First-principles data

compound & space group & theory & result \\
\hline
NiAlSi & #166 & DFT-r2SCAN & Ni 3d partial density of states at the Fermi level per eV per Ni atom 0.20; Al 3p partial density of states at the Fermi level per eV per Al atom 0.31; Si 3p partial density of states at the Fermi level per eV per Si atom 0.22 \\
ZrPt$_2$ & #62 & DFT-r2SCAN & Zr 4d partial density of states at the Fermi level per eV per Zr atom 0.40; Pt 5d partial density of states at the Fermi level per eV per Pt atom 0.14 \\
V$_5$CrFe$_2$ & #139 & DFT-r2SCAN & V 3d partial density of states at the Fermi level per eV per V atom 0.49; Cr 3d partial density of states at the Fermi level per eV per Cr atom 0.32; Fe 3d partial density of states at the Fermi level per eV per Fe atom 0.22 \\
Hf$_4$AuAlN$_2$ & #187 & DFT-r2SCAN & Hf 5d partial density of states at the Fermi level per eV per Hf atom 0.46; Au 5d partial density of states at the Fermi level per eV per Au atom 0.11; Al 3p partial density of states at the Fermi level per eV per Al atom 0.12; N 2p partial density of states at the Fermi level per eV per N atom 0.057 \\
Sr$_3$Ac$_2$N$_4$ & #12 & DFT-r2SCAN & Sr 4d partial density of states at the Fermi level per eV per Sr atom 0.054; Ac 6d partial density of states at the Fermi level per eV per Ac atom 0.048; Ac 5f partial density of states at the Fermi level per eV per Ac atom 0.021; N 2p partial density of states at the Fermi level per eV per N atom 0.29 \\
LaIrSi & #198 & DFT-r2SCAN & La 5d partial density of states at the Fermi level per eV per La atom 0.34; La 4f partial density of states at the Fermi level per eV per La atom 0.045; Ir 5d partial density of states at the Fermi level per eV per Ir atom 0.22; Si 3p partial density of states at the Fermi level per eV per Si atom 0.22 \\
SrCa3Au2 & Pmc21 & DFT-r2SCAN & Sr 4d partial density of states at the Fermi level per eV per Sr atom 0.76; Ca 3d partial density of states at the Fermi level per eV per Ca atom 0.61; Au 5d partial density of states at the Fermi level per eV per Au atom 0.039 \\
Sc3Cu2In3 & P-62m & DFT-r2SCAN & Sc 3d partial density of states at the Fermi level per eV per Sc atom 0.77; Cu 3d partial density of states at the Fermi level per eV per Cu atom 0.088; In 5s partial density of states at the Fermi level per eV per In atom 0.037; In 5p partial density of states at the Fermi level per eV per In atom 0.31 \\
Cu3Au8In2 & Cmmm & DFT-r2SCAN & Cu 3d partial density of states at the Fermi level per eV per Cu atom 0.089; Au 5d partial density of states at the Fermi level per eV per Au atom 0.089; In 5s partial density of states at the Fermi level per eV per In atom 0.097; In 5p partial density of states at the Fermi level per eV per In atom 0.54 \\
ordered Mg$_{0.6}$Zn$_{0.4}$ & #71 & DFT-r2SCAN & Zn 3d partial density of states at the Fermi level per eV per Zn atom 0.004 \\
Pd4SnSb3 & Imm2 & DFT-r2SCAN & Pd 4d partial density of states at the Fermi level per eV per Pd atom 0.20; Sn 5s partial density of states at the Fermi level per eV per Sn atom 0.097; Sn 5p partial density of states at the Fermi level per eV per Sn atom 0.33; Sb 5s partial density of states at the Fermi level per eV per Sb atom 0.072; Sb 5p partial density of states at the Fermi level per eV per Sb atom 0.42 \\
NaCePu$_2$Se$_4$ & #10 & r2SCAN+rVV10 & Ce 5d partial density of states at the Fermi level per eV per Ce atom 0.22; Ce 4f partial density of states at the Fermi level per eV per Ce atom 0.17; Pu 6d partial density of states at the Fermi level per eV per Pu atom 0.22; Pu 5f partial density of states at the Fermi level per eV per Pu atom 1.47; Se 4p partial density of states at the Fermi level per eV per Se atom 0.020 \\
ordered Ba$_{0.2}$Ca$_{0.8}$Mg & #123 & DFT-r2SCAN & Ba 5d partial density of states at the Fermi level per eV per Ba atom 1.16; Ca 3d partial density of states at the Fermi level per eV per Ca atom 0.81 \\
VCo$_2$Ga$_3$ & #123 & DFT-r2SCAN & V 3d partial density of states at the Fermi level per eV per V atom 0.50; Co 3d partial density of states at the Fermi level per eV per Co atom 0.51; Ga 4s partial density of states at the Fermi level per eV per Ga atom 0.007; Ga 4p partial density of states at the Fermi level per eV per Ga atom 0.081 \\
Ta$_2$Ru$_5$GaB$_2$ & #127 & DFT-r2SCAN & Ta 5d partial density of states at the Fermi level per eV per Ta atom 0.41; Ru 4d partial density of states at the Fermi level per eV per Ru atom 0.42; Ga 4s partial density of states at the Fermi level per eV per Ga atom 0.007; Ga 4p partial density of states at the Fermi level per eV per Ga atom 0.084; B 2p partial density of states at the Fermi level per eV per B atom 0.067 \\
La$_2$CoPtGe$_4$ & #38 & DFT-r2SCAN & La 5d partial density of states at the Fermi level per eV per La atom 0.45; La 4f partial density of states at the Fermi level per eV per La atom 0.082; Co 3d partial density of states at the Fermi level per eV per Co atom 0.69; Pt 5d partial density of states at the Fermi level per eV per Pt atom 0.18; Ge 4s partial density of states at the Fermi level per eV per Ge atom 0.042; Ge 4p partial density of states at the Fermi level per eV per Ge atom 0.25 \\